First-principles data

Within r2SCAN+rVV10, diniobium carbide (P3̄m1) is found to have a crystallographic density D_x of 7.80 g/cm³, a cohesive energy per atom of 7.68 eV per atom and a Fermi-level density of states of 0.275 per eV per atom. Measurements on Nb2C (P-3m1) find a density of 7.85 g/cm³ (Mo2C type, x-ray). Measurements on Nb2C (hexagonal, P63/mmc) find a cohesive energy of 8.1 eV per atom (atomization energy from thermochemical data at 298 K).

scheelite-type barium tungstate was studied in PBE, where its crystallographic density D_x equals 6.14 g/cm³, its E_compound − E_competing phases equals -123 meV/atom and its cohesive energy per atom equals 6.48 eV per atom. In the lab, it shows a density of 6.4 g/cm³ (tetragonal).

Within PBE, CeCuSi (P63/mmc) is found to have a crystallographic density D_x of 6.43 g/cm³, an E_compound − E_competing phases of -58 meV/atom, a cohesive energy per atom of 4.72 eV per atom and a Fermi-level density of states of 1.26 per eV per atom.

K₂TlSb (P6₃/mmc) was studied in r2SCAN, where its crystallographic density D_x equals 4.36 g/cm³, its E_compound − E_competing phases equals 115 meV/atom, its cohesive energy per atom equals 1.95 eV per atom and its Fermi-level density of states equals 0.42 per eV per atom.

Within PBE, NiPd₈As (C2/m) is found to have a crystallographic density D_x of 10.95 g/cm³, an E_compound − E_competing phases of 44 meV/atom, a cohesive energy per atom of 3.86 eV per atom and a Fermi-level density of states of 1.33 per eV per atom.

Within PBE, praseodymium hexaboride (Pm3̄m) is found to have a crystallographic density D_x of 4.79 g/cm³, an E_compound − E_competing phases of -93 meV/atom and a Fermi-level density of states of 0.11 per eV per atom. In experiments on it, the density is 4.83 g/cm³ (nominal MB6, borothermal reduction, pycnometry).

TlSbSe₂ (Pm) was studied in r2SCAN+rVV10, where its crystallographic density D_x equals 6.87 g/cm³, its E_compound − E_competing phases equals 30 meV/atom and its cohesive energy per atom equals 3.00 eV per atom.

Within r2SCAN, geikielite (magnesium titanate) (R3̄) is found to have a crystallographic density D_x of 3.90 g/cm³, an E_compound − E_competing phases of -20 meV/atom and a cohesive energy per atom of 6.22 eV per atom. Experimentally, it has a density of 3.91 g/cm³ (298 K).